First-principles data

transition-state theory on r2SCAN on r2SCAN+rVV10 geometries gives one H2O molecule in low-density a-SiO2 (remark: not checked against measurements; the glass is a bond-switching model; uncertain by an order of magnitude or more; a real film may be far more permeable; in some cells what the saddle joins is unconfirmed, or a lower path may be missing, or the top is approximate, as no saddle converged, or one of the path's saddles is unconfirmed, so the barrier may be too low) a log10 P (P in mol m⁻¹ s⁻¹ Pa⁻¹, dilute gas, 200 °C, median of 5 cells) of -13.2, a log10 P (P in mol m⁻¹ s⁻¹ Pa⁻¹, dilute gas, 400 °C, median of 5 cells) of -13.4 and a log10 P (P in mol m⁻¹ s⁻¹ Pa⁻¹, dilute gas, 900 °C, median of 5 cells) of -13.4.
transition-state theory on rev-vdW-DF2 on r2SCAN+rVV10 geometries predicts that one H2O molecule in organosilicate glass (SiCOH) in porous form (methyl:Si = 2:3, cell formula Si27C18O45H54) (remark: the same calculation in r2SCAN+rVV10 missed its lab check on average over such films; the glass is a bond-switching model; may hold only below about 10^5 Pa; uncertain by an order of magnitude or more; a real film may be far more permeable; in some cells one of the path's saddles is unconfirmed, so the barrier may be too low, or a lower path may be missing) has a log10 P (P in mol m⁻¹ s⁻¹ Pa⁻¹, dilute gas, 25 °C, median of 5 cells) of -11.2.